First-principles data

formula; symmetry; system; method; result
TaNb2N3; No. 44; carbon-on-nitrogen substitution (site 4 of 4), 1 of 12 replaced; HSE06; density of electronic states g(E) within roughly 0.4 eV on either side of the Fermi level 0.205 states/eV per atom
UOs3B2; No. 191; iridium-on-osmium substitution, Ir doping level: 16.7%; PBEsol; "density of electronic states g(E) within roughly 0.4 eV on either side of the Fermi level 0.771 states/eV per atom; electron spin polarization in an energy window around E_F 31.53 %; net spin magnetization integrated over the cell 2.485 μ_B; maximum site-projected spin moment 1.232 μ_B"
La2CuNiRu2Ge4; C222; -; AM05; density of electronic states g(E) within roughly 0.4 eV on either side of the Fermi level 0.723 states/eV per atom
TiNbSn4; No. 140; -; PBEsol; density of electronic states g(E) within roughly 0.4 eV on either side of the Fermi level 0.683 states/eV per atom